Calculated properties

Task: estimate the ωB97M-V/SMD//B3LYP-D4 with 12 explicit outer waters result for the ligand exchange [WO₂(OH)₂(H₂O)₂] + C₂H₆O₂ → [WO₂(C₂H₅O₂)(OH)(H₂O)] + 2 H₂O in water (ligand, in any protonation state: ethylene glycol) (remark: not checked against measurements, and ωB97M-V/SMD's mean absolute error on binding constants is 1.8 log units).
Answer: log10 of the equilibrium constant at 25 °C 5.3 and standard Gibbs energy of reaction at 25 °C -30.0 kJ/mol